{"compound": "amorphous HfO2 with 6.7 OH per nm²", "system": "reaction [C5H7O2]* + Hf(NO3)4 → NO3* + [C5H7O2]Hf(NO3)3* at a full inhibitor layer of acetylacetone (enol) (bound by Hacac + OH* → C5H7O2* + H2O; 3.3 per nm²), 1.19 nm² cell", "method": "optB88-vdW//r²SCAN+rVV10", "remark": "not checked against measurements; one patch of a glass that a learned potential made", "reaction energy (from the separated reactants to the adsorbed products) [eV]": -1.10}
{"compound": "amorphous SiO2 with 4.1 OH/nm²", "system": "reaction O-[C3H9Si]* + LaCp3 → O-La(C5H5)2* + [C3H9Si]C5H5 (LaCp3 = tris(cyclopentadienyl)lanthanum) at a full inhibitor layer of (dimethylamino)trimethylsilane (bound by SiMe3(NMe2) + H* → SiC3H9* + C2H7N; 2.8 per nm²), 1.45 nm² supercell", "method": "r²SCAN+rVV10", "remark": "not checked against measurements; one patch of a glass that a learned potential made; the slab has a lower form", "reaction energy (from the separated reactants to the adsorbed products) [eV]": 0.75, "reaction energy (from the separated reactants to the separated products) [eV]": 0.68}
{"compound": "clean TiN(100) surface", "system": "reaction [C7H8N]* + MoCl5 → Cl* + [C7H8N]MoCl4* at a full inhibitor layer of p-toluidine (bound by toluidine → C7H8N* + ½ H2; 5.6 per nm²), less one molecule per cell,, 1.78 nm² supercell", "method": "rev-vdW-DF2//r²SCAN+rVV10", "remark": "not checked against measurements", "reaction energy (from the separated reactants to the separated products) [eV]": 0.69}